Calculated properties

| Compound | Space group | System | Method | Remark | Result |
|---|---|---|---|---|---|
| tetragonal As2Nb2SiSn | P-4m2, tetragonal | superlattice, 1/1 stacking | SCAN | - | density of states within about 0.4 eV of the Fermi level 0.260 states/eV per atom |
| cubic CrFeSi2 | Fm-3m, cubic | - | rSCAN | - | density of states within about 0.4 eV of the Fermi level 0.789 states/eV per atom; spin polarisation near the Fermi level -79.34 %; largest spin moment on one atom 1.319 μB |
| tetragonal BaGe2PtSn | I4mm, tetragonal | - | DFT-LDA | - | density of states within about 0.4 eV of the Fermi level 0.352 states/eV per atom |
| monoclinic Co2GeSiTi2 | P21/m, monoclinic | superlattice, 2/2 stacking | GGA-PBEsol | - | density of states within about 0.4 eV of the Fermi level 0.769 states/eV per atom |
| orthorhombic Co2PdZr2 | Immm, orthorhombic | - | GGA-PBEsol | - | density of states within about 0.4 eV of the Fermi level 0.968 states/eV per atom |
| rhombohedral tungsten diboride | R-3m, rhombohedral | - | DFT-LDA | - | density of states within about 0.4 eV of the Fermi level 0.279 states/eV per atom |
| tetragonal AgRhW2 | P4/mmm, tetragonal | - | r²SCAN | - | density of states within about 0.4 eV of the Fermi level 0.796 states/eV per atom |
| CoAg2NiAl4 | Pmmm | - | r²SCAN | - | density of states within about 0.4 eV of the Fermi level 0.283 states/eV per atom; spin polarisation near the Fermi level -17.19 %; largest spin moment on one atom 0.828 μB |
| tetragonal CoFeMoPt | P4/mmm, tetragonal | superlattice, 2/2 stacking | GGA-PBEsol | - | density of states within about 0.4 eV of the Fermi level 0.942 states/eV per atom; spin polarisation near the Fermi level -15.01 %; largest spin moment on one atom 2.595 μB |
| SrPtSnSiGe | P4mm | 1 + 1 superlattice | GGA-PBEsol | - | density of states within about 0.4 eV of the Fermi level 0.298 states/eV per atom; shear modulus (Hill average) 36.79 GPa; Young's modulus (Hill average) 96.73 GPa; Poisson's ratio (Hill average) 0.315; longitudinal speed of sound in a polycrystal 4.162 km/s; transverse speed of sound in a polycrystal 2.164 km/s |
| monoclinic FeGe2La2Ru | P21/m, monoclinic | superlattice, 2/2 stacking | DFT-LDA | - | density of states within about 0.4 eV of the Fermi level 0.815 states/eV per atom |
| Fe2InS2 | I4/mmm | - | r²SCAN | - | density of states within about 0.4 eV of the Fermi level 0.391 states/eV per atom |
| trigonal AlScZr | P3m1, trigonal | superlattice, 4/4 stacking | r²SCAN | - | density of states within about 0.4 eV of the Fermi level 0.968 states/eV per atom |
| tetragonal GaPd2SiSr | P4/nmm, tetragonal | - | AM05 | - | density of states within about 0.4 eV of the Fermi level 0.558 states/eV per atom |
| rhombohedral NbS4Ta | R3m, rhombohedral | superlattice, 2/2 stacking | HISS | - | density of states within about 0.4 eV of the Fermi level 0.448 states/eV per atom |
| A15 GaMo3 | - | - | r2SCAN+SOC | doubtful: the k-mesh, or the interpolation on it, may be too coarse | density of states within about 0.4 eV of the Fermi level 0.439 states/eV per atom |